formula	symmetry	system	expt.	method	result
In2RhCo3Ti2	Pn-3m, no. 224	-	-	DFT (r2SCAN)	density 8.63 g/cm³; energy above competing phases 9 meV/atom; cohesive energy 4.61 eV/atom; states at Fermi level 0.33 per eV per atom
CuBiO2F	Cc, no. 9	-	-	r2SCAN+rVV10	density 8.34 g/cm³; cohesive energy 4.04 eV/atom
ordered AlSb0.8P0.2	I4/mmm, no. 139	-	-	r2SCAN+rVV10	density 4.94 g/cm³; energy above competing phases 340 meV/atom; cohesive energy 3.34 eV/atom; states at Fermi level 0.49 per eV per atom
NiMn5Ti4Ge2	Amm2, no. 38	-	-	DFT (r2SCAN)	density 6.55 g/cm³; energy above competing phases 47 meV/atom; cohesive energy 4.30 eV/atom; states at Fermi level 0.37 per eV per atom
Cu2Nb2B	P21/m, no. 11	-	-	DFT (r2SCAN)	density 8.31 g/cm³; energy above competing phases 79 meV/atom; cohesive energy 5.65 eV/atom; states at Fermi level 0.42 per eV per atom
CoP2	Pnnm, no. 58	-	CoP2 (monoclinic, P21/c): density 5.08 g/cm³ (300 K)	r2SCAN+rVV10	density 5.20 g/cm³; cohesive energy 4.53 eV/atom; states at Fermi level 0.279 per eV per atom
CoMo3S4	P-1	-	-	DFT-PBEsol	density 6.21 g/cm³; energy above competing phases 98 meV/atom; states at Fermi level 0.44 per eV per atom
AgMn5Ge4	R-3, no. 148	-	-	DFT (r2SCAN)	density 7.34 g/cm³; energy above competing phases 63 meV/atom; cohesive energy 3.55 eV/atom; states at Fermi level 0.43 per eV per atom
ThFeCH	Pmmm, no. 47	-	-	DFT (r2SCAN)	density 9.46 g/cm³; energy above competing phases 114 meV/atom; cohesive energy 5.43 eV/atom; states at Fermi level 0.28 per eV per atom
RuCaO5	P-1, no. 2	-	-	DFT (r2SCAN)	density 3.73 g/cm³; energy above competing phases 25 meV/atom; cohesive energy 4.77 eV/atom
AlNaTe2	I222, no. 23	-	-	DFT (r2SCAN)	density 3.28 g/cm³; energy above competing phases 52 meV/atom; cohesive energy 3.09 eV/atom
Hf2Te5	P21/m, no. 11	-	-	r2SCAN+rVV10	density 7.72 g/cm³; energy above competing phases 18 meV/atom; cohesive energy 4.53 eV/atom; states at Fermi level 0.02 per eV per atom
Bi3Ag3NiSc	I4/mmm, no. 139	-	-	r2SCAN+rVV10	density 9.54 g/cm³; energy above competing phases 218 meV/atom; cohesive energy 3.33 eV/atom; states at Fermi level 0.42 per eV per atom
RuSr2IO6	R-3, no. 148	-	-	r2SCAN+rVV10	density 5.42 g/cm³; energy above competing phases 51 meV/atom; cohesive energy 4.80 eV/atom
HfGe4	Pmma, no. 51	spin-restricted	-	r2SCAN+rVV10	density 7.93 g/cm³; cohesive energy 4.80 eV/atom; states at Fermi level 0.192 per eV per atom
PdSiS3	Pmma, no. 51	-	-	rev-vdW-DF2	density 3.72 g/cm³; energy above competing phases 20 meV/atom
CuPdVP2	P21/m, no. 11	-	-	r2SCAN+rVV10	density 7.03 g/cm³; energy above competing phases 174 meV/atom; cohesive energy 4.52 eV/atom; states at Fermi level 0.50 per eV per atom
TiTl4O4	P21/m, no. 11	-	-	DFT (r2SCAN)	density 7.93 g/cm³; energy above competing phases 11 meV/atom; cohesive energy 4.30 eV/atom
Ni3Hf	Pm-3m, no. 221	-	-	DFT (r2SCAN)	density 11.67 g/cm³; energy above competing phases 34 meV/atom; cohesive energy 5.55 eV/atom; states at Fermi level 0.15 per eV per atom
ordered ScSn0.5Ge0.5	P21/m, no. 11	-	-	DFT (r2SCAN)	density 5.46 g/cm³; energy above competing phases 62 meV/atom; cohesive energy 4.53 eV/atom; states at Fermi level 0.50 per eV per atom
BaYO4B	Pnma, no. 62	-	-	DFT (r2SCAN)	density 4.86 g/cm³; energy above competing phases 82 meV/atom; cohesive energy 6.64 eV/atom
AuInHfF6	P-1	-	-	DFT (r2SCAN)	density 7.93 g/cm³; energy above competing phases 47 meV/atom; cohesive energy 5.01 eV/atom; states at Fermi level 0.05 per eV per atom
In3C2	P4/mmm, no. 123	-	-	DFT (r2SCAN)	density 5.07 g/cm³; energy above competing phases 814 meV/atom; cohesive energy 3.67 eV/atom; states at Fermi level 0.25 per eV per atom
Bi2CrS4	P21/m	-	-	r2SCAN+rVV10	density 6.15 g/cm³; energy above competing phases 61 meV/atom; cohesive energy 3.62 eV/atom; states at Fermi level 0.06 per eV per atom